compound & case & theory & remark & result \\
\hline
surface reaction Mo(NH$_3$)I$_2$(ads) → MoI$_2$(ads) + NH$_3$(ads) on Mo/N-terminated β-Mo$_2$N(001) & - & RPBE//rev-vdW-DF2 & this method puts whole depositions too far uphill; the program warned about an electronic state & reaction energy with each species adsorbed separately -0.04 eV \\
the reaction Rh(MeCp)* → Rh(cyclo[C(CH2)CHCHCHCH])* + H* on Rh(100) & - & optB88-vdW//rev-vdW-DF2 & this method puts whole depositions too far uphill; a ligand is bound by another atom than usual; an adsorbate's ring lies on the surface, and has nearly left its metal & reaction energy with each species adsorbed separately -0.40 eV \\
(110) surface of tantalum carrying 4.9 Cl per nm² on the terrace & etch step *TaO + *Cl → TaOCl(g) (the Ta is an adatom, and takes Cl from the terrace), 1.23 nm² cell & r2SCAN+rVV10 & not checked against measurements & ΔE$_r$ to the lowest-energy adsorbed product found -0.15 eV \\
amorphous In2O3 & reaction In-O + H2 → In-H + H-O of one molecule with one In-O bond, mean over 3 typical bonds & r2SCAN+rVV10 & this method missed its lab check on reaction energies; a learned potential made the glass; the search is unsure in glasses with a metal; reducing the cations instead may be far more favourable & reaction energy relative to the gas-phase molecule and the pristine glass (negative = exothermic) 1.10 eV \\
Ge(110) surface with its remaining dangling bonds terminated by H & reaction Br* + H* → HBr(g) (recombinative desorption) at two top atoms that face each other across a trough (Ge-Br and Sn-H), 1.36 nm² cell & rev-vdW-DF2//r2SCAN+rVV10 & not checked against measurements & reaction energy including product desorption 1.95 eV; ΔE$_{rxn}$ (adsorbed products, before desorption) 1.74 eV; desorption energy of the gas-phase product 0.21 eV \\
HCOOH* → HCO* + OH* on CO-precovered Mo(110) (7.1 CO/nm²) & 1.12 nm² cell & rev-vdW-DF2 & not checked against measurements; the layer rearranges into a higher form than its reference, and a lower one may exist & reaction energy with each species adsorbed separately -1.29 eV \\
the reaction Ni(CH3)Cl* + H* → NiCl* + CH4* on Al-terminated Ni2Al3(10-11) & - & rev-vdW-DF2 & this method puts whole depositions too far uphill & reaction energy with each species adsorbed separately 0.11 eV \\
reaction Si$_3$H$_8$* + I* -> SiH$_3$SiH$_2$SiH$_2$* + HI* on silicon-terminated TaSi$_2$(10$\bar{1}$2) precovered with 6.5 I/nm² & 1.53 nm² cell & rev-vdW-DF2 & not checked against measurements; the surface itself rearranges; an adsorbed state may be short-lived; it may split as it lands; the search may have missed a lower arrangement of the layer & reaction energy with each species adsorbed separately 0.88 eV \\
HCHO* dissociation to HCO* + H* on F/Ru(0001) with 11.8 F atoms/nm² & 1.02 nm² cell & RPBE//rev-vdW-DF2 & not checked against measurements & reaction energy with each species adsorbed separately 1.15 eV \\
otherwise clean Si(001)-(2×1) with a Ge top layer & reaction Ge2H5* → GeH2* + GeH3* (decomposition of an adsorbed fragment; the group's GeH3 moves to a surface Ge atom that is three or more bonds from its site, and its Ge atom bonds to a surface Ge atom that is bonded to its site) at the two atoms of one dimer (Ge-Ge2H5 and Ge-H), 2.36 nm² cell & r2SCAN+rVV10 & not checked against measurements; the reference surface relaxed to a lower form & energy of reaction to the product, lowest-energy site found -0.40 eV \\
HfF$_4$(100) slab & ligand transfer F* + SiBr4 → Br* + SiFBr3, which hands Br to a top Hf atom (originally bonded to 6 F), 1.52 nm² cell & HSE06-D3(BJ)//r2SCAN+rVV10 & not checked against measurements; the product has a lower form & ΔE$_{rxn}$ (separated reactants → separated products) 0.09 eV; desorption energy of the volatile product 0.81 eV \\
reaction Hf(cyclo[C(CH2)CHCHCHCH])* → Hf* + cyclo[C(CH2)CHCHCHCH]* on Si-terminated HfSi(210) (axes b < c < a) & - & optB88-vdW//rev-vdW-DF2 & this method puts whole depositions too far uphill & reaction energy with each species adsorbed separately 1.71 eV \\
CH$_3$O* dissociating to HCHO* + H* on Al/Cu-terminated θ-CuAl$_2$(101) & - & RPBE//rev-vdW-DF2 & not checked against measurements & reaction energy with each species adsorbed separately 0.81 eV \\
Si(110), with one H on each top Si atom & etch step (*Si)(*SiH)2SiCl + Cl2(g) → (*SiH)2SiCl2 + *SiCl (Cl2 breaking the Si-Si back bond), 1.25 nm² cell & HSE06-D3(BJ)//r2SCAN+rVV10 & not checked against measurements & ΔE$_{rxn}$ from isolated reactants to product -2.33 eV \\
the reaction RuH(PF3)2* → Ru(PF3)2* + H* on Al/Ru-terminated RuAl(110) & - & r2SCAN+rVV10//rev-vdW-DF2 & this method puts whole depositions too far uphill; a pose with a barely broken bond is lower; the slab's lower magnetic state isn't used & reaction energy with each species adsorbed separately -0.34 eV \\
Hf$_2$Si$_2$O$_5$N$_2$ (amorphous) & reaction Si-O + H2 → Si-H + H-O of one molecule with one Si-O bond, at one 1.61 Å bond picked for a low transition state, with the attacked Si bonded to 3 O and 1 N, and the leaving O to 1 Si and 1 Hf at an angle of 97° to the bond & rev-vdW-DF2 on r2SCAN+rVV10 geometries & the same calculation in r2SCAN+rVV10 missed its lab check on reaction energies; a learned potential made the glass; other bonds change too; the search is unsure in glasses with a metal; the attacked bond doesn't fully break & reaction energy relative to the gas-phase molecule and the pristine glass (negative = exothermic) 0.94 eV \\
loss of one H atom from adsorbed CH2C(O)CHCHCHC to the Pt(111) surface, leaving CH2C(O)CCHCHC* and H* & - & rev-vdW-DF2 & not checked against measurements & reaction energy with each species adsorbed separately 0.13 eV \\
the reaction CH3F* → CH3* + F* on Mo/Si-terminated tetragonal MoSi2(110) & - & rev-vdW-DF2 & not checked against measurements & reaction energy with each species adsorbed separately -1.35 eV \\
Si$_2$Cl$_6$* → SiCl$_2$SiCl$_3$* + Cl* on the Ni/Si-terminated NiSi(010) surface (lattice parameters b < a < c) & - & r2SCAN+rVV10//rev-vdW-DF2 & not checked against measurements & reaction energy with each species adsorbed separately -1.72 eV \\
the reaction SiH2Cl2* → SiH2Cl* + Cl* on Co/Si-terminated CoSi(100) precovered with 3.2 Me-amd per nm² & 1.56 nm² cell, Me-amd: N,N'-dimethylacetamidinate & r2SCAN+rVV10//rev-vdW-DF2 & not checked against measurements; it may split as it lands; the layer rearranges into a lower form than its reference; the layer has a lower arrangement that the search missed; the slab's lower magnetic state isn't used & reaction energy with each species adsorbed separately -1.06 eV \\
reaction cyclo[C(CHCH2)CHCHCHCH]* → cyclo[C(CCH2)CHCHCHCH]* + H* on Ru/Si-terminated CsCl-type RuSi(110) precovered with 14.4 Si per nm² & 0.97 nm² cell & optB88-vdW//rev-vdW-DF2 & not checked against measurements; the surface itself rearranges; the layer rearranges into a higher form than its reference, and a lower one may exist & reaction energy with each species adsorbed separately 0.23 eV \\
borophosphosilicate glass with three B and two P to 14 Si (modelled as Si28B6P4O75) & reaction Si-O + HCl → Si-Cl + H-O of one molecule with one Si-O bond, at one 1.6 Å bond picked as typical, with the attacked Si bonded to 4 O, and the leaving O to 2 Si at an angle of 138° to the bond & r2SCAN+rVV10 & this method missed its lab check on reaction energies; the glass is a bond-switching model; the attacked bond doesn't fully break & reaction energy relative to the gas-phase molecule and the pristine glass (negative = exothermic) 1.21 eV \\
amorphous SiBCN (hydrogen content 8 at.%, cell composition Si$_{28}$B$_{24}$N$_{54}$C$_8$H$_{10}$) & reaction Si-C + CH3OH → Si-OCH3 + H-C of one molecule with one Si-C bond, at one 1.9 Å bond picked as typical, with the attacked Si bonded to 2 N and 2 C, and the leaving C to 2 B and 2 Si at angles of 95°, 115° and 130° to the bond & PBE0-D3(BJ) on r2SCAN+rVV10 geometries & the same calculation in r2SCAN+rVV10 missed its lab check on reaction energies; the glass is a bond-switching model; other bonds change too; this glass's gap and easiest reactions may be those of defects; the attacked bond doesn't fully break & reaction energy relative to the gas-phase molecule and the pristine glass (negative = exothermic) 2.33 eV \\
amorphous GaF3 & ligand transfer F* + Si(CH3)4 → CH3* + SiF(CH3)3, which hands CH3 to a top Ga atom (originally bonded to 5 F), 1.39 nm² cell & ωB97M-V//r2SCAN+rVV10 & not checked against measurements; one site of one small amorphous model; the product has a lower form & ΔE$_{rxn}$ (separated reactants → separated products) 0.35 eV; desorption energy of the volatile product 1.37 eV \\